DFT results

Q: What does transition-state theory on r²SCAN+rVV10 give for the reaction Mo(CO)6 → Mo(CO)5* + CO at a full inhibitor layer of 1,2,4-triazole (bound by triazole + OH* → C2H2N3* + H2O; 2.7 per nm²), less one molecule per cell, on amorphous Al2O3 with 7.2 OH per nm² (1.11 nm² cell, gas at 10 Pa) (remark: not checked against measurements; one patch of a glass that a learned potential made; the slab has a lower form; with estimated vibrations)?
A: The Arrhenius activation energy at 250 °C, relative to the adsorbed state is 1.24 eV, the base-10 logarithm of the Arrhenius A factor for reaction from the adsorbed precursor state in s⁻¹ at 250 °C is 12.3, the log10 of the rate constant from the adsorbed state in s⁻¹ at 250 °C is 0.3, the lg(k_rev/s⁻¹), T = 250 °C is 7.0 and the decadic logarithm of the reaction probability per incident molecule at 250 °C is -10.9.

Q: What does transition-state theory on optB88-vdW//r²SCAN+rVV10 give for the reaction Ru(tmm)(CO)3 → Ru(tmm)(CO)2* + CO* (Ru(tmm)(CO)3 = tricarbonyl(trimethylenemethane)ruthenium) at a full inhibitor layer of benzenethiol (bound by PhSH → C6H5* + S* + ½ H2; 1.9 per nm²) on bare Ru(0001) (1.57 nm² cell, gas at 10 Pa) (remark: not checked against measurements; from a constrained structure, not a true saddle; the inhibitors move aside, over an unknown barrier; the top may be a constrained point on the way into the layer; with estimated vibrations)?
A: The Arrhenius activation energy at 250 °C, relative to the adsorbed state is 0.90 eV, the log10 of the rate constant from the adsorbed state in s⁻¹ at 250 °C is 4.2, the lg(k_rev/s⁻¹), T = 250 °C is -3.2 and the decadic logarithm of the reaction probability per incident molecule at 250 °C is -7.6.

Q: What does transition-state theory on ωB97M-V//r²SCAN+rVV10 give for the reaction O-H* + HfCp2Me2 → O-Hf(C5H5)2Me* + CH4 (HfCp2Me2 = bis(cyclopentadienyl)dimethylhafnium) at a full inhibitor layer of (dimethylamino)trimethylsilane (bound by SiMe3(NMe2) + H* → SiC3H9* + C2H7N; 2.5 per nm²), less one molecule per cell, on a-HfO2 with a surface OH coverage of 6.7 per nm² (lateral cell area 1.19 nm², under 10 Pa of gas) (remark: not checked against measurements; one patch of a glass that a learned potential made; with estimated vibrations)?
A: The Arrhenius activation energy at 250 °C, relative to the adsorbed state is 1.37 eV, the log10 of the rate constant from the adsorbed state in s⁻¹ at 250 °C is -2.0, the lg(k_rev/s⁻¹), T = 250 °C is -10.2 and the decadic logarithm of the reaction probability per incident molecule at 250 °C is -8.9.

Q: What does transition-state theory on rev-vdW-DF2//r²SCAN+rVV10 give for the reaction N-H* + Si3H8 → N-SiH2(SiH3)* + SiH4 on amorphous Si3N4 surface with 4.3 NH2 nm⁻² and 4.3 NH nm⁻² (lateral cell area 1.16 nm², under 10 Pa of gas) (remark: this method missed its lab check on sticking probabilities; its edge-sharing tetrahedra may be unusually reactive; one patch of a glass that a learned potential made; other bonds change too; the saddle may be that of another motion; the slab has a lower form)?
A: The Arrhenius activation energy at 250 °C, relative to the adsorbed state is 1.09 eV, the log10 of the rate constant from the adsorbed state in s⁻¹ at 250 °C is 2.0, the lg(k_rev/s⁻¹), T = 250 °C is -3.8 and the decadic logarithm of the reaction probability per incident molecule at 250 °C is -11.0.

Q: What does transition-state theory on ωB97M-V//r²SCAN+rVV10 give for the reaction [C4H9O3P]H* + HfI4 → [C4H9O3P]HfI3* + HI at a full inhibitor layer of butylphosphonic acid (bound by BuPO3H2 + OH* → PC4H10O3* + H2O; 3.4 per nm²) on a-SiO2 with a surface OH coverage of 4.1 per nm² (lateral cell area 1.45 nm², under 10 Pa of gas) (remark: not checked against measurements; one patch of a glass that a learned potential made; the slab has a lower form; with estimated vibrations)?
A: The Arrhenius activation energy at 250 °C, relative to the adsorbed state is 0.37 eV, the log10 of the rate constant from the adsorbed state in s⁻¹ at 250 °C is 9.6 and the decadic logarithm of the reaction probability per incident molecule at 250 °C is 0.0.

Task: estimate the transition-state theory on rev-vdW-DF2//r²SCAN+rVV10 result for the reaction butanal → C4H7O* + H* (by C-H scission) on clean Mo(110) (lateral cell area 1.12 nm², under 10 Pa of gas) (remark: this method missed its lab check on sticking probabilities).
Answer: Arrhenius activation energy at 250 °C, relative to the adsorbed state 0.17 eV, log10 of the rate constant from the adsorbed state in s⁻¹ at 250 °C 11.5, lg(k_rev/s⁻¹), T = 250 °C 8.2 and decadic logarithm of the reaction probability per incident molecule at 250 °C 0.0

Task: estimate the transition-state theory on rev-vdW-DF2//r²SCAN+rVV10 result for the reaction O-H* + MoO2Cl2 → O-MoO2Cl* + HCl at a full inhibitor layer of acetic acid (bound by AcOH + OH* → C2H3O2* + H2O; 3.4 per nm²) on amorphous WO3 slab with a surface OH density of 4.1 per nm², modeling the native oxide on tungsten (lateral cell area 1.46 nm², under 10 Pa of gas) (remark: not checked against measurements; an unconfirmed saddle; one patch of a glass that a learned potential made; with estimated vibrations).
Answer: Arrhenius activation energy at 400 °C, relative to the adsorbed state 1.49 eV, log10 of the rate constant from the adsorbed state in s⁻¹ at 400 °C 2.0, lg(k_rev/s⁻¹), T = 400 °C 8.1 and decadic logarithm of the reaction probability per incident molecule at 400 °C -11.0

Q: What does transition-state theory on r²SCAN+rVV10 give for the reaction MoCl5 → MoCl4* + Cl* at a full inhibitor layer of acetic acid (bound by AcOH → C2H3O2* + ½ H2; 7.4 per nm²), less one molecule per cell, on clean W(110) (lateral cell area 1.48 nm², under 10 Pa of gas) (remark: not checked against measurements; each molecule is taken to wait as the bound ion; the adsorbed precursor is ionized, so this holds only at about one per cell; the inhibitors move aside, over an unknown barrier; with estimated vibrations)?
A: The Arrhenius activation energy at 400 °C, relative to the adsorbed state is 1.06 eV, the base-10 logarithm of the Arrhenius A factor for reaction from the adsorbed precursor state in s⁻¹ at 400 °C is 11.4, the log10 of the rate constant from the adsorbed state in s⁻¹ at 400 °C is 3.5 and the log10(forward TOF / s⁻¹) at 400 °C, without the back reaction is 3.4.

Q: What does transition-state theory on ωB97M-V//r²SCAN+rVV10 give for the reaction O-H* + Ru(tmm)(CO)3 → O-Ru(CO)3(tmm·H)* (Ru(tmm)(CO)3 = tricarbonyl(trimethylenemethane)ruthenium) at a full inhibitor layer of (dimethylamino)trimethylsilane (bound by SiMe3(NMe2) + H* → SiC3H9* + C2H7N; 3.4 per nm²), less one molecule per cell, on a-TiO2 with a surface OH coverage of 4.1 per nm² (lateral cell area 1.46 nm², under 10 Pa of gas) (remark: not checked against measurements; one patch of a glass that a learned potential made; with estimated vibrations)?
A: The Arrhenius activation energy at 250 °C, relative to the adsorbed state is 0.83 eV, the log10 of the rate constant from the adsorbed state in s⁻¹ at 250 °C is 3.3, the lg(k_rev/s⁻¹), T = 250 °C is 1.0 and the log10(forward TOF / s⁻¹) at 250 °C, without the back reaction is -4.8.

Task: estimate the transition-state theory on rev-vdW-DF2//r²SCAN+rVV10 result for the reaction [C2H3O2]* + Mo(C6H6)2 → [C2H3O2]Mo(C6H6)* + C6H6 at a full inhibitor layer of acetic acid (bound by AcOH → C2H3O2* + ½ H2; 5.6 per nm²), less one molecule per cell, on TiN(100) (clean surface) (lateral cell area 1.78 nm², under 10 Pa of gas) (remark: not checked against measurements; from a constrained structure, not a true saddle; with estimated vibrations).
Answer: Arrhenius activation energy at 250 °C, relative to the adsorbed state 3.53 eV and log10 of the rate constant from the adsorbed state in s⁻¹ at 250 °C -21.3

Q: What does transition-state theory on r²SCAN+rVV10 give for the reaction Hf(NMe2)4 → C8H23HfN4* + H* (by C-H scission; Hf(NMe2)4 = tetrakis(dimethylamido)hafnium) at a full inhibitor layer of methanethiol (bound by MeSH → CH3S* + ½ H2; 6.1 per nm²), less one molecule per cell, on clean Cu(111) (lateral cell area 1.48 nm², under 10 Pa of gas) (remark: not checked against measurements; the inhibitors move aside, over an unknown barrier; with estimated vibrations)?
A: The Arrhenius activation energy at 250 °C, relative to the adsorbed state is 0.85 eV, the base-10 logarithm of the Arrhenius A factor for reaction from the adsorbed precursor state in s⁻¹ at 250 °C is 13.1, the log10 of the rate constant from the adsorbed state in s⁻¹ at 250 °C is 4.9 and the decadic logarithm of the reaction probability per incident molecule at 250 °C is -10.9.

Q: What does transition-state theory on r²SCAN+rVV10 give for the reaction O-H* + SiMe3(NMe2) → O-SiMe3* + HNMe2 (SiMe3(NMe2) = (dimethylamino)trimethylsilane) on a-Ta2O5 with a surface OH coverage of 4.7 per nm² (lateral cell area 1.27 nm², under 10 Pa of gas) (remark: this method missed its lab check on sticking probabilities; a lower path may exist; one patch of a glass that a learned potential made; the slab has a lower form; with estimated vibrations)?
A: The Arrhenius activation energy at 250 °C, relative to the adsorbed state is 0.61 eV, the base-10 logarithm of the Arrhenius A factor for reaction from the adsorbed precursor state in s⁻¹ at 250 °C is 14.7, the log10 of the rate constant from the adsorbed state in s⁻¹ at 250 °C is 8.8, the lg(k_rev/s⁻¹), T = 250 °C is 4.6 and the decadic logarithm of the reaction probability per incident molecule at 250 °C is -0.2.